First-principles data

Calculations on Ge₂SnSiO₈ [P1, triclinic] with RPBE+D3 (remark: doubtful: it includes the strain energy of another functional's geometry) yield an energy of mixing from GeSiO4 and GeSnO4 in the P21 structure of 2.879 meV/atom.